TASK on r2SCAN+rVV10 geometries run on 2H-MoS2 (P63/mmc) with Te on 1% of the S sites (3.7×10²⁰ cm⁻³), bulk layered crystal, periodic array of neutral dopants, at the undoped r2SCAN+rVV10 lattice, no spin-orbit coupling (remark: not checked against measurements; other states lie between the host-like edges) finished: computed gap between occupied and unoccupied bands of the doped supercell at the sampled k-points = 1.122 eV
HSE06 on r2SCAN geometries run on diamond (Fd-3m) with Te on 3.12% of the C sites (5.5×10²¹ cm⁻³), periodic array of neutral dopants, at the undoped r2SCAN lattice, site symmetry 3m, no spin-orbit coupling (remark: not checked against measurements; another form is close in energy, and other methods may prefer it) finished: computed gap between occupied and unoccupied bands of the doped supercell at the sampled k-points = 0.318 eV
TASK on r2SCAN geometries run on α-Ga2O3 (R-3c) with Mo on 6.25% of the Ga sites (2.6×10²¹ cm⁻³), periodic array of neutral dopants, at the undoped r2SCAN lattice, no spin-orbit coupling (remark: not checked against measurements; other states lie between the host-like edges) finished: computed gap between occupied and unoccupied bands of the doped supercell at the sampled k-points = 1.698 eV
TASK on r2SCAN geometries run on cubic SrTiO₃ (Pm-3m) containing 1.0×10²¹ cm⁻³ substitutional Zr on Ti sites (6.25% site fraction), neutral dopants in a periodic supercell, undoped r2SCAN lattice parameters, without SOC (remark: not checked against measurements; forms that distort the whole host were lower) finished: computed gap between occupied and unoccupied bands of the doped supercell at the sampled k-points = 2.772 eV
TASK on r2SCAN+rVV10 geometries run on 2H-WSe2 (P63/mmc) with Tc on 4.17% of the W sites (6.7×10²⁰ cm⁻³), bulk layered crystal, periodic array of neutral dopants, at the undoped r2SCAN+rVV10 lattice, site symmetry mm2, no spin-orbit coupling (remark: not checked against measurements; another form is close in energy, and other methods may prefer it) finished: computed gap between occupied and unoccupied bands of the doped supercell at the sampled k-points = 0.288 eV